First-principles data

GFN1-xTB (tight binding) run on zinc-blende Si0.5Ge0.5 finished: calculated energy band gap = 0.34 eV [lab value: Si0.5Ge0.5 (alloy, amorphous): optical gap = 1.45 eV (film, hydrogenated a-Si,Ge:H, about 50 at.% Ge, glow discharge, Tauc plot)]
GGA-PBEsol run on HfTaN2 (P-6m2), on the lattice of HfMoN2 finished: calculated energy band gap = 0.00 eV